* Br6Hg2Zn (C222, No. 21): r²SCAN+rVV10 enthalpy of formation -0.66 eV/atom
* LiS2Sb (R-3, No. 148): r2SCAN ε(0) 21.9
* Cl4Cu2I2Zn (P2, No. 3): r²SCAN+rVV10 calculated Kane parameter Ep for the transition across the lowest direct bandgap 1.28 eV
* NiSeSi (Pca2_1, No. 29): PBEsol crystal density 6.14 g/cm³, density of states at the Fermi level 0.02 per eV per atom
* Heusler DyInPd2: r2SCAN (remark: 4f moments left out) magnetic moment per atom 0.00 μB/atom
* epsilon-hafnium dihydride (I4/mmm, No. 139): r2SCAN calculated VBM–CBM gap 0.00 eV
* H3LiPt (Pm-3m, No. 221): r2SCAN r2SCAN square-wire resistivity ρ (w = 8 nm, T = 300 K) 7.2 μΩ cm
* Pb3GeBr8 (R-3m): vdW-DF3-opt2 calculated VBM–CBM gap 1.91 eV